Simulation summary

We ran r2SCAN on TcNiSi2 (P21) and found that its heat of formation is -0.44 eV atom⁻¹.